Computed values

[SCAN] Sc2PO [R-3m]: E_f = -2.31 eV/atom